Ca2Rh3CuSb4 (space group P-4m2), neutral Sb vacancy (site 2 of 3), 30-atom cell, from the pure elements / MACE-MPA-0 (machine-learned potential) / formation energy E_f: 1.4 eV
Sr2NiCuAs2 (space group P-6m2), C_i[0], 24-atom supercell, referenced to the pure elements / r2SCAN+SOC (remark: doubtful: it includes the strain energy of another functional's geometry) / formation energy E_f: 2.5 eV
WRh5 (space group P-62m), V_W[0], 36-atom host supercell, W-rich regime / vdW-DF-cx (remark: doubtful: it includes the strain energy of another functional's geometry) / formation energy E_f: 3.8 eV
ordered PbS0.625Se0.375 (space group P-1), Pb_Se[0] (site 2 of 2), 32-atom supercell, referenced to the pure elements / r2SCAN+rVV10+SOC (remark: doubtful: it includes the strain energy of another functional's geometry) / formation energy E_f: 2.5 eV
ordered Hf0.5Ti0.5Cr2 (space group F-43m), Cr_Hf[0], 24-atom supercell, referenced to the pure elements / MACE-MPA-0 (machine-learned potential) / formation energy E_f: 1.2 eV
LaH2Cl, V_Cl[0] in a sheet, 72-atom supercell, referenced to the pure elements / WC (remark: doubtful: it includes the strain energy of another functional's geometry) / formation energy E_f: 4.3 eV
Pb7S2Se2Te3 (space group C2/m), V_Te[0] (site 2 of 2), 42-atom supercell, referenced to the pure elements / r2SCAN+SOC (remark: doubtful: it includes the strain energy of another functional's geometry) / formation energy E_f: 2.1 eV
Y6RuGa2 (space group P31m), Ru_Y[0] (12-fold site), 27-atom supercell, referenced to the pure elements / hybrid DFT (HSE06) (remark: doubtful: it includes the strain energy of another functional's geometry) / formation energy E_f: 0.8 eV
Cs2BrClF2 (space group I4mm), neutral F vacancy (next to 1 Cl and 5 Cs), 30-atom cell, from the pure elements / AM05 (remark: doubtful: it includes the strain energy of another functional's geometry) / formation energy E_f: 2.8 eV
La8SnBi3Te4 (space group R-3m), V_Te[0] (site 2 of 2), 32-atom supercell, referenced to the pure elements / DFT (r2SCAN) / formation energy E_f: 4.7 eV
MoFeNi14 (space group P4/mmm), V_Ni[0] (site 1 of 5), 32-atom supercell, referenced to the pure elements / DFT (r2SCAN) / formation energy E_f: 1.2 eV
H4MnO2Br2 (space group C2/m), neutral Br vacancy, 36-atom cell, from the pure elements / optB88-vdW (remark: not the ground state; doubtful: it includes the strain energy of another functional's geometry) / formation energy E_f: 3.9 eV